Simulation summary

Ba₁₂Hf₆Zr₅TiO₃₆ (space group Pmmm, No. 47); DFT (PBEsol); net magnetic moment μ 0.0 μB/atom
Hg₂CoMoO₆ (space group P1, No. 1); r²SCAN+U; maximum local moment m_max 2.56 μB; μ_0M_s 0.00 T; energetic preference for ferromagnetism over the lowest-lying alternative ordering -1 meV per magnetic atom